DFT results

formula & space group & system & theory & remark & result \\
\hline
ordered In0.25Al0.75P & P3m1, trigonal & - & PBE & - & a-axis lattice constant 3.961 Å; c-axis length 13.04 Å \\
GaInSSe & P-3m1, trigonal & 2D sheet, 3L & r2SCAN+rVV10 & doubtful & ionization energy 5.94 eV \\
GeSi3 & P3m1 & As substituting for Si (site 5 of 9), 1 in 27 & HSE06 & doubtful & total magnetic moment per cell 1 μB \\
Zr2SiGeO8 & I-4, tetragonal & - & LDA & doubtful: it includes the strain energy of another functional's geometry & enthalpy of mixing ΔH_mix from the I41/a end members ZrGeO4 and ZrSiO4 4.975 meV/atom \\